Calculated properties

When the first transition state in the aqueous cleavage of the Zn-Se bond of Zn(OH)(H2O)2-SeH (a cluster model of ZnSe) by HBr (3 further explicit waters, etchant at 1 mol/L, its parts already together, a path on which the metal first binds the new group; at this point: Zn-Br forms) is calculated with ωB97M-V/SMD//B3LYP-D4, the bond order (Wiberg) of the Zn–Se linkage to the departing fragment is 0.41, the IAO charge on the central Zn atom is 1.44 e, the IAO partial charge of the leaving selenium atom is -0.78 e and the Zn-Br WBO (bond being formed) is 0.06.
When the transition state in the aqueous cleavage of the Zn-Se bond of Zn(OH)(H2O)2-SeH (a cluster model of ZnSe) by acid hydrolysis with H3O⁺ (3 further explicit waters, etchant at 1 mol/L, hydrolysis; at this point: Zn-Se breaks) is calculated with ωB97M-V/SMD//B3LYP-D4, the bond order (Wiberg) of the Zn–Se linkage to the departing fragment is 0.04, the IAO charge on the central Zn atom is 1.56 e and the IAO partial charge of the leaving selenium atom is -0.83 e.